| crystal | symmetry | case | method | remark | result |
|---|---|---|---|---|---|
| freestanding (-111)-oriented monoclinic ZrO2 (P21/c) thin film with a thickness of 6 cation layers | - | Zr-site Lu doping in the second metal layer, 2 Lu and 1 vacant O site per 44 Å² of film, uncapped | r2SCAN+rVV10 | not checked against measurements; includes a move of the O vacancy to the surface | Lu solution energy with bixbyite Lu2O3 as source and monoclinic ZrO2 as sink 0.169 eV per Lu; change in E_vac(dopant side) − E_vac(far side) due to doping -0.71 eV |
| α-quartz SiO2 | P3_221 | nearest-neighbor H_i–P_Si pair, total magnetic moment 0 μB for q = +2 and 1 μB for q = +1 | HSE | it has rearranged away from the named sites; one charge is never the lowest (negative U); the pair isn't bound at some charges; from an extrapolated curve; such values missed their lab check | lattice relaxation energy in charge state +1, starting from the relaxed structure of charge state +2 4.72 eV |
| clean hexagonal La2O3(0001) | - | C atom (in C4F3; bonded to F and C, and to O of the surface; C-F 1.33 Å, C-C 1.46 Å, C-surface O 1.21 Å) of reacted hexafluorobutadiene (split into 3 × F (on La) and C4F3 (on La and O)), θ = 0.83 nm⁻² | PBEsol ΔSCF on r2SCAN+rVV10 geometries | its lab check passed, but had no case like this; other products may be lower; a little less sure, as it converged slowly | EB(C 1s) (adsorbate-free surface E_vac = 0, calibrated to one experimental line) 294.03 eV |
| TaC | Fm-3m | Ir migration by the vacancy mechanism, on Ta's site, paired with a vacancy of Ta | optB86b-vdW on r2SCAN geometries | not checked against measurements | solute–vacancy binding energy (positive = attractive) 0.38 eV |
| a-InGaZnO (In:Ga:Zn = 2:1:3) | - | O atom (bonded to 1 In, 1 Ga and 2 Zn; 3.12 Å from the defect) at interstitial H (charge -1; as a hydroxyl; nearest metals Zn at 2.4 Å, Ga at 2.4 Å, In at 2.6 Å, In at 2.8 Å and Zn at 3.0 Å) | LAK on r2SCAN geometries | such values missed their lab check; a learned potential made the glass; metals trap two of the electrons, and in HSE06 such forms are almost never as stable as charge +1 | oxygen-17 quadrupolar coupling C_Q 3.27 MHz |
| HF-modified a-InGaZnO4 (3.4 HF per nm² added to the bare surface) | - | recoil ejection of F from the surface, one trajectory with 6.529 eV imparted along the outward normal to F lying 0.90 Å below the uppermost atom and held to the surface by 1 F-In bond, 1.16 nm² surface cell at 0 K | r2SCAN molecular dynamics | the fragment may still share charge with the slab where its flight was stopped; a learned potential made the glass | potential energy gained by the system at time 62.66 fs 4.08 eV; potential energy gained by the system at time 76.16 fs 4.22 eV |
| 4H-SiC | - | nearest-neighbor Va_C–P_C pair, h-site C next to h-site C, N↑ − N↓ equivalent to 1 μB with defect charge 0 and 0 μB with defect charge -1 | HISS | one charge is never the lowest (negative U); such barriers missed their lab check, and real ones can be far lower | classical e⁻ capture barrier (CCD curve crossing, q_initial = 0) 0.09 eV; electron capture barrier from Marcus theory (initial charge state 0) 0.06 eV |
| amorphous In-Ga oxide (In:Ga = 1:2) | - | O atom (of a hydroxyl; neighbours In at 2.13 Å (which has 6 O), In at 2.17 Å (6 O); H at 0.980 Å; 0.98 Å from the defect) at interstitial H (charge +1; as a hydroxyl; nearest metals Ga at 2.4 Å, In at 2.5 Å, Ga at 2.6 Å, In at 2.7 Å and Ga at 2.8 Å), 1 eV broadening, energy scale calibrated to ZnO's measured peak | r2SCAN with a full core hole | not checked against measurements; a learned potential made the glass | X-ray absorption cross-section σ at O K-edge peak 1 of 2 1.14 Mb; O K-edge XAS intensity at the top of peak 2 of 2 (as a cross section) 1.25 Mb |